Calculated properties

When the reaction Co(Me-amd)2(g) + 5/7 Si2H6(g) → Co(s) + 10/7 [CH3][N]1[SiH]2[N]([CH3])[C]12[CH3](g) + 8/7 CH2NH(g) + 8/7 CH4(g) (Me-amd: N,N'-dimethylacetamidinate) is calculated with r2SCAN+rVV10//rev-vdW-DF2 (remark: this method missed its lab check, putting depositions too far uphill), the reaction energy (electronic) is 0.02 eV, the free energy of reaction, ΔG_r, at 200 °C and a partial pressure of 1 bar for each gas is -1.30 eV, the free energy of reaction, ΔG_r, at 300 °C and a partial pressure of 1 bar for each gas is -1.59 eV and the free energy of reaction, ΔG_r, at 400 °C and a partial pressure of 1 bar for each gas is -1.86 eV.
When an O atom (bonded to 2 In and 1 Ga; 3.14 Å from the defect) at interstitial H (charge +1; as a hydroxyl; nearest metals In at 2.5 Å, In at 2.6 Å, In at 2.8 Å, Ga at 2.8 Å and In at 3.1 Å) in amorphous InGaO_x (In/Ga = 2/1) is calculated with r2SCAN (remark: not checked against measurements; a learned potential made the glass; without the cell's charged background, about 0.2 eV higher per unit of positive charge; with the core hole its sign may differ), the initial-state ΔBE(O 1s) vs. the O mean in the defect-free film is 0.58 eV and the initial-state chemical shift of the O 1s XPS binding energy from the same atom's defect-free value is 0.14 eV.
When a Ga atom (bonded to 4 O; to 5 O without the defect; 2.61 Å from the defect) at interstitial H (charge -1; as H on metal; nearest metals Ga at 1.5 Å, Ga at 2.6 Å, Ga at 2.8 Å, Ga at 3.1 Å and Zn at 3.1 Å) in amorphous GaZnO_x (Ga/Zn = 2/1) is calculated with r2SCAN (remark: not checked against measurements; a learned potential made the glass; usually not the lowest form at this charge; includes a lasting rearrangement of the glass; without the cell's charged background, about 0.2 eV higher per unit of positive charge; with the core hole its sign may differ), the initial-state ΔBE(Ga 1s) vs. the Ga mean in the defect-free film is 0.00 eV and the initial-state chemical shift of the Ga 1s XPS binding energy from the same atom's defect-free value is -0.04 eV.
When the etch step (*O)Si(OH)3 + H2O(g) + H2O(g) → *OH + H2O(g) + Si(OH)4(g) (H2O breaking the last Si-O back bond, with a second H2O as the proton's relay; once the site has reacted with 2 H2O) on amorphous SiO2 with 1.4 × 10¹⁴ free OH groups/cm² (Si site, reactant r(Si-O) = 1.62, 1.63, 1.63, 1.64 Å, rupture of the 1.64 Å bond, A_cell = 1.45 nm²) is calculated with transition-state theory on RPBE//r2SCAN+rVV10 (remark: r2SCAN+rVV10 missed its lab check on barriers; a higher saddle may lie on the way; one patch of a glass that a learned potential made; one site of one small amorphous model; the barrier may be largely the molecule's release from another site; the surface is metastable, as it has a lower form), the decadic logarithm of the barrier-crossing rate constant in s⁻¹ from the adsorbed state at 25 °C is -20.8, the decadic logarithm of the barrier-crossing rate constant in s⁻¹ from the adsorbed state at 250 °C is -6.2 and the decadic logarithm of the barrier-crossing rate constant in s⁻¹ from the adsorbed state at 600 °C is 1.5.
When a Ba-for-Nb substitution in rhombohedral lithium niobate (R3c, no. 161) is calculated with HSE06 (remark: the host's gap is unsure), the (+/3+) defect level above the top of the valence band is 1.68 eV, the (+/3+) defect level below the bottom of the conduction band is 3.45 eV, the (−/+) defect level above the top of the valence band is 1.93 eV, the (−/+) defect level below the bottom of the conduction band is 3.20 eV, the (3−/−) defect level above the top of the valence band is 2.33 eV and the (3−/−) defect level below the bottom of the conduction band is 2.80 eV.
When the Ti5Si3 film grown by thermal ALD from sequential Ti(CH3)Cl3 and SiH2I2 exposures, in that order, on Si/Ti-terminated Ti5Si3(0001) (doses: 10 Pa for 2 s then 100 Pa for 10 s, with 5 s purges) is calculated with a mean-field microkinetic model on r2SCAN+rVV10//rev-vdW-DF2 (worse than guessing on published processes) (remark: this model missed its lab check; growth from the precursor alone may be false; the model has no sink for the precursor's carbon, so any that stays limits growth; saturation is unsure, as dense layers rebuild the surface; no growth of Ti5Si3, with solid TiC favoured; that may be false, as this functional puts deposition too far uphill), the net Si growth per cycle at 100 °C is 0.00 atoms/nm² and the net Ti growth per cycle at 100 °C is 0.00 atoms/nm².
We ran HSE06-D3(BJ)//r2SCAN+rVV10 on the reaction Co(acac)* + F* + Sn(acac)2(g) → Co(acac)2* + SnF(acac)(g) at a top Co atom (originally bonded to 5 F) on CoF2(110) (1.25 nm² slab cell) (remark: not checked against measurements; crowded by its periodic images) and found that its energy of reaction for ligand uptake is 0.35 eV.
When an O atom (bonded to 2 In and 1 Zn; to 3 In and 1 Zn without the defect; 2.62 Å from the defect) at an O vacancy holding one H (charge -1; as H on metal; the missing O was bonded to 3 In and 1 Zn; nearest metals Zn at 1.8 Å, In at 1.9 Å, Zn at 2.0 Å, In at 2.8 Å and In at 3.7 Å) in amorphous InZnO_x (In/Zn = 1/3) is calculated with r2SCAN (remark: such values missed their lab check; a learned potential made the glass; it may ionize in a larger cell; metals trap two of the electrons, and in HSE06 such forms are almost never as stable as charge +1; includes a lasting rearrangement of the glass), the ¹⁷O quadrupole coupling constant (C_Q) is 3.80 MHz and the quadrupole asymmetry parameter η is 0.70.
When the etch step *ReO3 + *Cl → ReO3Cl(g) (the Re is an adatom, and takes Cl from the terrace) on Re(0001) with 5.7 Cl per nm² on its terrace (1.05 nm² cell) is calculated with rev-vdW-DF2//r2SCAN+rVV10 (remark: not checked against measurements), the ΔE_rxn (to separated products) is 3.45 eV, the energy of reaction forming the adsorbed product, lowest-energy structure found is 0.64 eV and the energy to desorb the gaseous product from its lowest-energy adsorbed form found is 2.81 eV.
When F-43m GaAs containing 6.9×10²⁰ cm⁻³ of Hg_Ga defects (3.12% of Ga sites) (neutral dopants in a periodic supercell, undoped r2SCAN lattice parameters, without SOC) is calculated with TASK on r2SCAN geometries (remark: not checked against measurements), the dopant-induced energy shift of the lowest-lying state split from the valence-band edge is -0.672 eV, the spectral weight (SW) of the lowest of the levels split from the top of the valence band is 10 %, the doping-induced shift of the second-lowest sublevel of the split valence band edge is 0.168 eV and the SW of the 2nd-lowest VBM sublevel is 88 %.
We ran G0W0@r2SCAN + r2SCAN relaxation energies on a Pd-for-Zn substitution in ordered inverse spinel zinc orthostannate (P4122, no. 91) (4a site, CN = 6 (O), d_avg = 2.13 Å) (remark: less sure for a partly filled d or f shell; the host's gap may be too narrow; a doubtful quasiparticle; not converged with the cell's size; not checked against measurements) and found that its (0/+) defect level above the top of the valence band is 3.07 eV.
When a vacant O site complexed with a La-for-Zr substitution in zircon (ZrSiO4) (charge +1, atom: Si with 4 O at 1.60 to 1.75 Å, 2.5 Å from the defect) is calculated with HSE06 ΔSCF on r2SCAN geometries (remark: such values missed their lab check; the frozen core may make Si's shifts 10 to 20% too large), the ΔBE(Si 2p) vs. defect-free bulk is 0.74 eV.
When the reaction MoO2(acac)2* → MoO2(acac)* + acac* on Mo(110) precovered with 1.1 acac per nm² (1.75 nm² cell, acac: acetylacetonate) is calculated with rev-vdW-DF2 (remark: the barrier may be far too high, as the path may not begin at the reactant's lowest pose; the search may have missed a lower arrangement of the layer), the TS Mo···O distance (bond cleavage) is 2.67 Å, the transition-state imaginary-mode wavenumber with immobile slab atoms, sign dropped is 15 cm⁻¹, the net Bader charge of the adsorbate at the transition state is -3.22 e and the ZPE correction to the forward barrier is -0.02 eV.
We ran HSE06 on a H interstitial complexed with an As-for-Si substitution in 4H-silicon carbide (at the k site of the Si sublattice, magnetization 1 μB (charge state +1) and 0 μB (charge state 0), metastable geometry in charge state 0) (remark: one charge is never the lowest (negative U); such barriers missed their lab check, and real ones can be far lower) and found that its classical barrier for electron capture at charge state +1 (configuration-coordinate diagram) is 0.80 eV, its Marcus barrier for electron capture in charge state +1 is 0.59 eV, its classical activation energy for hole capture at charge 0, from the CC diagram is 0.26 eV and its Marcus barrier for hole capture in charge state 0 is 0.21 eV.
When the etch step *TiCl3 + HCl(g) → *TiCl3-Cl + H (on 1 Cl) (HCl splitting its H-Cl bond; once the site has reacted with 3 HCl) on bare anatase TiO2(001) (1.28 nm² slab cell) is calculated with r2SCAN+rVV10 (remark: other bonds change too; the product isn't quite the equation's; the surface is metastable, as it has a lower form), the ZPE correction to the reaction energy (separated reactants → product) is 0.06 eV.
We ran optB88-vdW//rev-vdW-DF2 on iodine loss from adsorbed MoO2I2 (MoO2I2* → MoO2I* + I*) on the Mo/Si-terminated (110) slab of tetragonal MoSi2 (remark: the same calculation in rev-vdW-DF2 missed its lab check; it probably has a faster way to split) and found that its barrier height from the adsorbed reactant to the transition state is 0.16 eV and its E_a,app (from the gas-phase reactant) is -4.25 eV.
When an O atom (bonded to 2 In and 1 Zn; 1.90 Å from the defect) at interstitial H (charge +1; as a hydroxyl; nearest metals Zn at 2.5 Å, Zn at 2.5 Å, In at 2.6 Å, In at 2.7 Å and In at 2.8 Å) in amorphous In-Ga-Zn oxide (In:Ga:Zn = 1:3:2) is calculated with HSE06 on r2SCAN geometries (remark: such values missed their lab check; a learned potential made the glass), the ¹⁷O quadrupole coupling constant (C_Q) is 4.15 MHz.
We ran HISS on an O vacancy near the interface of Hf0.5Zr0.5O2/SiO2 on Si(001) (0.6 Å into the amorphous SiO2 from interface 2, the first interface of SiO2 with Hf0.5Zr0.5O2, at a site bonded to 2 Si) (remark: one site in one model; one charge is only metastable; not converged with the cell's size; the same calculation in HSE06 missed its lab check) and found that its E(+2/0) − E_V, with E_V of Si is -0.30 eV.
When an O atom (bonded to 2 In, 1 Ga and 1 Zn; 3.02 Å from the defect) at an O vacancy holding one H (charge -1; as H on metal; the missing O was bonded to 1 In, 1 Ga and 1 Zn; nearest metals Ga at 1.8 Å, Zn at 2.5 Å, In at 2.6 Å, Zn at 3.0 Å and In at 3.5 Å) in amorphous In-Ga-Zn oxide (In:Ga:Zn = 4:2:3) is calculated with r2SCAN (remark: such values missed their lab check; a learned potential made the glass; it may ionize in a larger cell; metals trap two of the electrons, and in HSE06 such forms are almost never as stable as charge +1), the ¹⁷O quadrupole coupling constant (C_Q) is 2.79 MHz and the quadrupole asymmetry parameter η is 0.31.
When the gas-phase protolysis SiH2Cl2 + CH3C(O)OH → SiHCl2OC(CH3)(O) + H2 is calculated with r2SCAN-D4//ωB97X-D3(BJ) (remark: the same calculation in ωB97M-V missed its lab check on activation energies), the ΔH‡ (298 K, singlet path, vs. separated reactants) is 52.0 kJ/mol.
We ran r2SCAN on HSE06 geometries on a Sn-for-Hf substitution complexed with a Mg-for-Hf substitution in monoclinic hafnia (P21/c, no. 14) (charge -1, spin 1/2, about C1 symmetry, nucleus: Sn with 7 O at 2.04 to 2.36 Å, part of the defect, 2.21 Å from the atom with the most spin) (remark: this charge is never the stable one) and found that its atomic spin population (Voronoi partitioning) is -0.006 electrons.
We ran r2SCAN on an O atom (bonded to 3 In and 1 Ga; 3.98 Å from the defect) at an O vacancy (charge +2; the missing O was bonded to 3 In and 1 Ga; nearest metals In at 2.0 Å, In at 2.2 Å, Ga at 2.4 Å, In at 2.8 Å and Zn at 3.6 Å) in amorphous InGaZnO4 with a low mass density of 4.75 g cm⁻³ (remark: such values missed their lab check; a learned potential made the glass; includes a lasting rearrangement of the glass) and found that its ¹⁷O quadrupole coupling constant (C_Q) is 3.84 MHz and its quadrupole asymmetry parameter η is 0.83.
We ran LDA on perovskite SrHfO3 with 1 Bi_Sr and 1 Na_Sr substitutions in 8 formula units (most stable configuration found, stress-free, Pm symmetry) (remark: not checked against measurements; functionals give different space groups) and found that its calculated bandgap is 3.96 eV.
When Pt(CH2CHCH2)2 + HI → Pt(CH2CHCH2)I + CH3CHCH2 (gas-phase protonolysis) is calculated with r2SCAN-D4//ωB97X-D3(BJ) (remark: the same calculation in ωB97M-V missed its lab check on activation energies), the TS enthalpy at 298 K relative to separated reactants (singlet pathway, step 2 of 2) is -9.5 kJ/mol.
We ran rev-vdW-DF2 on the band of the antisymmetric C-H stretch of CH2 bonded to C and Ir (one mode per cell) at the reacting site before the step Et* + H* → C2H6 (earlier: C2H6 dissociates at a bond to H) on bare iridium (111) substrate (1.0 nm² per periodic cell) (remark: such values missed their lab check in r2SCAN+rVV10) and found that its harmonic normal-mode frequency is 2993 cm⁻¹.
We ran r2SCAN on HSE06 geometries on a vacant Mg site complexed with a Ti-for-Mg substitution in magnesium oxide (Fm-3m, no. 225) (charge +2, spin 1, about C2v symmetry, nucleus: O with 6 Mg at 2.08 to 2.14 Å, 2.95 Å from the atom with the most spin, mean of 4 alike) (remark: HSE06, which gave the structure, may spread the hole too far) and found that its electric quadrupole interaction constant eQV_zz/h of O-17 is -0.72 MHz and its atomic spin population (Voronoi partitioning) is 0.035 electrons.
We ran DD-RSH-CAM on a Cd-for-Mo substitution in 2H-molybdenum diselenide (remark: a charge may not be stable) and found that its zero-phonon transition energy for hole capture by the q = -2 defect is 1.10 eV, its E_rel (h⁺ capture at q = -2) is 0.03 eV, its peak emission energy E_em for hole capture at charge -2 (if radiative) is 1.06 eV and its emission linewidth at 300 K for hole capture by the -2 charge state is 0.09 eV.
When the reaction SiH2I2* → SiHI2* + H* on Si-terminated Mo3Si(110) precovered with 3.7 N(CH3)2 per nm² (1.35 nm² cell) is calculated with r2SCAN+rVV10//rev-vdW-DF2 (remark: the same calculation in rev-vdW-DF2 missed its lab check on clean surfaces' barriers; the layer rearranges into a higher form than its reference, and a lower one may exist; the search may have missed a lower arrangement of the layer), the barrier height from the adsorbed reactant to the transition state is 0.26 eV, the E_TS − E(separately adsorbed products) is 0.25 eV and the E_TS(covered) − E_TS(clean), both relative to the gas phase is 0.55 eV.
We ran r2SCAN on Ta migration by the vacancy mechanism in OsAl (Pm-3m) (on Al's site, paired with a vacancy of Al) (remark: in the lowest pair an atom of Os has filled the Al vacancy and left its own site empty) and found that its Bader charge of Ta in the lowest-energy configuration is 1.51 e, its magnetic moment of Ta in the lowest-energy state is 0 μB, its ground-state relaxation volume is 3.7 Å^3, its closest Ta-Os contact in the lowest-energy structure is 2.63 Å and its closest Ta-Al contact in the lowest-energy structure is 2.94 Å.
We ran LAK with a full core hole on r2SCAN geometries on a random O atom in amorphous InZnO_x (In/Zn = 1/1) (non-defective) (remark: such values missed their lab check; a learned potential made the glass) and found that its mean O K-edge onset energy of the 13 sites coordinated by 3 In and 1 Zn (at a cross section of 0.25 Mb, 1 eV broadening, aligned to the experimental ZnO peak) is 531.52 eV, its onset energy E_onset of the O K absorption edge at 0.25 Mb (average of the 6 sites with a first coordination shell of 4 In, 1 eV broadening, calibrated against the measured ZnO peak) is 531.31 eV, its mean O K-edge onset energy of the 8 sites coordinated by 1 In and 3 Zn (at a cross section of 0.25 Mb, 1 eV broadening, aligned to the experimental ZnO peak) is 531.96 eV, its spectral center of mass of the oxygen K-edge XAS within 528–548 eV, after 1 eV broadening and alignment to the measured ZnO peak, mean over 56 sites is 538.27 eV, its centre of gravity of the oxygen K-edge X-ray absorption from 528 to 548 eV, with 1 eV broadening and the energy scale set by the measured ZnO peak, smallest of 56 site values is 537.48 eV and its spectral centre of mass of the O K-edge absorption (528 to 548 eV, 1 eV smearing, calibrated using the measured peak of ZnO, maximum among 56 sites) is 538.66 eV.
When V_O + H near the interface of amorphous HfO2 on single-layer MoS2 (within non-crystalline HfO2, 1.1 Å from interface no. 1) is calculated with HSE06+D3(BJ) (remark: one site in one model; one charge is only metastable; the passivant doesn't stay bonded at the defect; includes a wider rearrangement of the stack; a broken-symmetry spin state; this method missed its lab check), the thermodynamic charge transition level ε(+1/0) relative to the valence band maximum of monolayer MoS2 is 3.25 eV.
We ran PBEsol ΔSCF on r2SCAN+rVV10 geometries on a surface N atom (bonded to 4 Ta, and to B of the adsorbate; 0.2 Å above the adsorbate-free surface's top heavy atom) beside intact adsorbed BCl3 on bare, distorted (100) surface of cubic TaN (adsorbate coverage of 0.65 per nm²) (remark: its lab check passed, but had no case like this; the thin slab distorts; the surface is metastable, as it has a lower form; the slab is probably too thin, so it may be 0.4 eV off; a bond of the surface opens) and found that its BE(N 1s) relative to the Fermi edge with single-line experimental calibration is 398.40 eV and its XPS chemical shift of N 1s from the substrate component is -0.23 eV.